Computed values

r²SCAN predicts that the (110) surface of AlMn2Mo [#225] (8.2 Å film) (remark: doubtful) has a work function of 4.54 eV.
GGA-PBEsol predicts that the (100) surface of USiSe [I4/mmm] (3.9 Å film) has a work function of 4.71 eV.
WC gives the (001) surface of Ag2Pd [#139] (5.9 Å film) a work function of 4.25 eV.
HSE gives a nanosheet of Al3GaN3Sb [#156] (2 layers) (remark: doubtful) a work function of 4.69 eV.
GGA-PBEsol predicts that the (11-20) surface of SnCaLi [#187] (9.7 Å film) has a work function of 3.50 eV.
HISS predicts that a (101) film of Ta3B2 (about 9 Å thick, with Hf for the outermost Ta) has a work function of 3.51 eV.
WC gives the (001) surface of Te [#221] (9.5 Å film) a work function of 4.51 eV. In experiments on Te (A8, P3121), the work function is 4.73 eV (thermionic).
GGA-PBEsol gives the (001) surface of MgNiO3 [Pnma] (9.7 Å film) a work function of 5.96 eV.